Calculated properties

Q: What does r²SCAN give for wurtzite ZnO ((0001) film at +1% biaxial strain, single domain) (remark: not checked against measurements)?
A: The e33 piezoelectric coefficient is 1.40 C/m², the e31 piezoelectric coefficient is -0.56 C/m², the e15 piezoelectric coefficient is -0.46 C/m² and the clamped-film piezoelectric coefficient e31,f is -1.32 C/m².

Task: estimate the optB86b-vdW on r2SCAN geometries result for vacancy-mediated Mo diffusion in W2C (tungsten hemicarbide) (space group P-31m) (replacing tungsten, with a tungsten-site vacancy as its partner) (remark: the same calculation in r2SCAN missed its lab check).
Answer: diffusion activation energy at constant vacancy concentration 2.67 eV

Task: estimate the PBEsol result for the band of the antisymmetric Si-H stretch of SiH3 bonded to Ge (2 modes per cell) at the reacting site after the step Si2H6(g) → SiH3* + SiH3* (at two bonded surface atoms (bare Ge and bare Ge)) on otherwise H-passivated (110) surface of Si (A_cell = 1.3 nm²) (remark: not checked against measurements; the product may have lower forms).
Answer: absolute IR intensity A per cell (E-field perpendicular to the surface) 4.8 km/mol

Q: What does r²SCAN give for an In atom (with a share of the trapped electrons; neighbours O at 2.15, 2.21, 2.23, 2.24 and 2.30 Å; nearest metal In at 2.90 Å; 4.12 Å from the defect) at interstitial H (charge -1; as a hydroxyl; nearest metals In at 2.6 Å, In at 2.6 Å, In at 2.7 Å, Ga at 2.8 Å and In at 2.8 Å) in amorphous oxide with a metal composition of In:Ga:Zn = 2:2:1 (remark: such values missed their lab check, which had only other elements; a learned potential made the glass; it may ionize in a larger cell; metals trap two of the electrons, and in HSE06 such forms are almost never as stable as charge +1)?
A: The quadrupole coupling constant C_Q of ¹¹⁵In is 117 MHz and the quadrupolar asymmetry parameter ηQ is 0.67.

Task: estimate the ωB97M-V/SMD//B3LYP-D4 result for the aqueous cleavage of the Si-O bond of SiF3-OSi(OSiH3)3 (a cluster model of SiO2) by water (3 further explicit waters, in pure water, associative path) (remark: this method missed its lab check; the change with temperature is unreliable).
Answer: ΔG‡(80 °C, largest rise from reactants or any earlier minimum) 39.2 kJ/mol, log10(k_Eyring/s⁻¹) per bond at 80 °C in pure water 7.1, ΔG‡(160 °C, largest rise from reactants or any earlier minimum) 54.5 kJ/mol and log10(k_Eyring/s⁻¹) per bond at 160 °C in pure water 6.4

Task: estimate the ωB97M-V without VV10//ωB97X-D3(BJ) result for gaseous SnCl3(OSiMe3) (name: trichloro(trimethylsiloxo)tin).
Answer: electric dipole moment 1.90 D

Q: What does ωB97X-D3(BJ) give for gaseous B(OEt)⁻ (doublet, in loosely held pieces, anion of: ethoxoboron)?
A: The Hirshfeld charge on B is -0.42 e and the Hirshfeld spin population on the B atom is 0.00.

Q: What does r²SCAN give for an O atom (bonded to 1 In, 1 Ga and 1 Zn; 3.67 Å from the defect) at interstitial H (charge -1; as a hydroxyl; nearest metals Ga at 2.5 Å, Ga at 2.7 Å, In at 2.8 Å, Ga at 3.2 Å and Zn at 3.2 Å) in amorphous InGaZnO4 (remark: not checked against measurements; a learned potential made the glass; it may ionize in a larger cell; metals trap two of the electrons, and in HSE06 such forms are almost never as stable as charge +1; includes a lasting rearrangement of the glass; without the cell's charged background, about 0.2 eV higher per unit of positive charge; with the core hole its sign may differ)?
A: The O 1s BE shift (initial state only) vs. mean O BE of the defect-free film is -0.07 eV and the initial-state contribution to the O 1s binding energy shift, referenced to the same atom with no defect present is 0.10 eV.

Q: What does r2SCAN with HSE06 band edges + a polaron self-interaction correction give for Hf at the Ga position in ordered Ga0.125Al0.875N (space group Cm) (chemically ordered alloy) (remark: such peaks were too low in GaN; this method missed its lab check on levels)?
A: The PL peak position for radiative hole capture by the 0 charge state is 3.86 eV.

Q: What does PBE0-D3(BJ)//ωB97X-D3(BJ) give for the gas-phase dissociative electron attachment e⁻ + HfCl2(OtBu) → HfCl(OtBu) + Cl⁻ (remark: not checked against measurements; the spin-orbit correction may lower a closed shell slightly too much)?
A: The Eth (thermochemical, 0 K) is 1.75 eV.

Task: estimate the RPBE-D3//r2SCAN+rVV10 result for ZnEt2 adsorbed on α-cristobalite SiO2(101) with 2.4 OSiMe3 and 2.4 OH per nm² (coverage 0.61 per nm², intact) (remark: not checked against measurements; distant slab atoms move, so it may depend on the cell's size; one of several forms of this termination).
Answer: E_ads (negative for stable adsorption) -0.74 eV

Q: What does RPBE//rev-vdW-DF2 give for H abstraction from HCOOH* by Me-amd* yielding HCOO* and HMe-amd* on the (10-15) surface of ruthenium (HMe-amd: N,N'-dimethylacetamidine, Me-amd: N,N'-dimethylacetamidinate) (remark: not checked against measurements)?
A: The energy of reaction with all species adsorbed separately is -0.72 eV.

Task: estimate the HSE06 result for interstitial Au in beta-Si3N4 (space group P63/m) (charge -2, spin 1/2, about Cs symmetry, nucleus: Au with 4 Si at 2.54 to 2.68 Å and 7 N at 2.65 to 2.88 Å, part of the defect, 2.68 Å from the atom with the most spin) (remark: this charge is never the stable one).
Answer: ∫(ρ↑ − ρ↓) dV over the atom's Voronoi cell 0.091 electrons, s-orbital spin population in the atom's PAW sphere 0.040 electrons, Np↑ − Np↓ in the atom's PAW sphere 0.004 electrons and d contribution to the site's PAW-sphere spin magnetisation 0.027 electrons

Task: estimate the a collision-limit estimate on ωB97M-V//PBE0-D3(BJ) with Lindemann falloff result for the gas-phase reaction CH3CH(OH)CH2NCH2 → CH3CH(CH2)OH + CH2N (remark: not checked against measurements).
Answer: upper-limit log10 k (k in s⁻¹) at 300 °C with 100 Pa of N2 as bath gas -8.9

Task: estimate the r2SCAN+rVV10 result for a C atom (bonded to 3 C) of intact adsorbed benzaldehyde on Mo(110) surface with a 1/2 ML (2×1) oxygen overlayer in threefold sites (at a coverage of 0.89/nm²).
Answer: smallest bond length d(C–C) 1.40 Å, longest C–C bond 1.48 Å and height along the surface normal, measured from the adsorbate-free slab's topmost heavy atom 1.7 Å

Task: estimate the rev-vdW-DF2//r2SCAN+rVV10 result for PH3 on free-standing graphene (not dissociated, surface concentration 0.77E14 cm-2) (remark: not checked against measurements).
Answer: E_ads (negative for stable adsorption) -0.19 eV

Task: estimate the r2SCAN on r2SCAN+rVV10 geometries result for a surface Ti atom (bonded to 3 N and 3 F; 1.3 Å below the surface's top heavy atom; one of 12 alike) of TiN(111), with a full layer of F in the places of the next N (remark: an idealized termination).
Answer: ground-state partial charge on Ti from Bader analysis 1.77 e and q_Bader(Ti) with the core hole (hole charge included) 1.40 e

Q: What does r²SCAN give for the Nb–vacancy complex (Nb_{Hf}–Vac_{O}) in monoclinic hafnium(IV) oxide (O site surrounded by 4 Hf atoms averaging 2.20 Å away, m_tot(q = -1) = 2 μB, m_tot(q = -2) = 1 μB) (remark: such energies were too low in their lab check)?
A: The vertical defect-to-conduction-band transition energy, initial charge -2 is 0.83 eV.

Task: estimate the r2SCAN+rVV10 result for tricarbonyl(trimethylenemethane)ruthenium adsorbed on a full inhibitor layer of butanal (bound by butanal + H* → C4H9O*; 3.0 per nm²), less one molecule per cell, on hydroxylated monoclinic ZrO2(-111), with 4.5 bridging OH per nm² (1.33 nm² cell).
Answer: d_min(O_molecule–Zr_surface) 2.62 Å, Ru height of the precursor above the pristine layer's top heavy atom -0.2 Å and net charge of the adsorbed molecule by Bader charge analysis -0.02 e

Task: estimate the r2SCAN + spin-orbit coupling result for Y2B3C2 (space group Cmmm) (r2SCAN structure, axes a < c < b).
Answer: ballistic conductance per unit area across the (111) plane 0.498 ×10¹⁵ S/m²

Task: estimate the RPBE ΔSCF on r2SCAN+rVV10 geometries result for a C atom (bonded to H and 2 C; one of 2 alike) of gaseous bis(acetylacetonato)tin (Sn(acac)2) (free gas-phase molecule).
Answer: C 1s XPS binding energy on the vacuum scale with single-line experimental calibration 289.45 eV and carbon 1s core-electron binding energy shift (ΔCEBE) from C bonded to 4 H in gaseous CH4 -1.39 eV

Q: What does ωB97M-V//PBE0-D3(BJ) give for the gas-phase reaction Si(CH3)3(N(C(CH3)(NCH(CH3)2))(CH(CH3)2)) → Si(CH3)3(N(C(CH3)(NH))(CH(CH3)2)) + CH3CHCH2 (remark: not checked against measurements; a species has a lower, rearranged form)?
A: The heat of reaction, ΔH, at 298 K is 74.0 kJ/mol.

Q: What does rev-vdW-DF2 give for the reaction Mo(OH)* + H* → Mo* + H2O* on Mo/N-terminated β-Mo2N(001) (remark: this method missed its lab check; the saddle is only one stage's, and another may be higher; a much lower path may exist; DFT didn't follow the whole path)?
A: The barrier height from the separately adsorbed reactants is 2.01 eV.

Q: What does rev-vdW-DF2 give for acac adsorbed on Al-terminated θ-CuAl2(001) precovered with 10.9 O per nm² (1.83 nm² cell, acac: acetylacetonate) (remark: this method missed its lab check on clean surfaces; the surface itself rearranges; the layer rearranges into a higher form than its reference, and a lower one may exist; an adsorbed state may be short-lived; the layer has a lower arrangement that the search missed; the clean surface's cell may differ in width)?
A: The change in adsorption energy relative to the clean surface (positive = weaker binding) is -0.16 eV.